First-principles data

With r2SCAN, we obtain for an isolated Cd impurity in Zr3C (R-3m, no. 166) a heat of solution of Cd of -0.81 eV, a heat of solution of Cd at saturation of -0.42 eV and a change of volume by one atom of Cd of -1.9 Å³. With r2SCAN, we obtain for GeMoO2 (R-3m, no. 166) a volume of 11.7 Å³ per atom. Calculations on the point defect O_i in Ti4C3N (Pm-3m, no. 221) with r2SCAN yield a change of the cell's net moment with one O atom added of 0.00 μB. With HSE06, we obtain for Ga2GeS4 (C2/m, no. 12) a calculated band gap of 0.61 eV.